Simulation summary

low-cristobalite SiO2(101) with 4.9 single silanol groups per square nanometre, reaction O-Ta(NMe2)4* + O3 → O-Ta(NMe2)3(NMeCH2-OOOH)* (oxidant's insertion; following O-H* + Ta(NMe2)5 → O-Ta(NMe2)4* + HNMe2; the grafted Ta is bonded to one O of the surface), 1.63 nm² cell by transition-state theory on r2SCAN+rVV10 (remark: not checked against measurements; a higher saddle may lie on the way; a spin crossing wasn't calculated; an electron probably moves on adsorption; one determinant describes ozone poorly; the surface has already gained unpaired spins) → log10 k (s⁻¹) for barrier crossing from the adsorbed state, 100 °C 3.9, log10 k (s⁻¹) for barrier crossing from the adsorbed state, 200 °C 5.6, log10 k (s⁻¹) for barrier crossing from the adsorbed state, 300 °C 6.7, log10 k (s⁻¹) for barrier crossing from the adsorbed state, 400 °C 7.4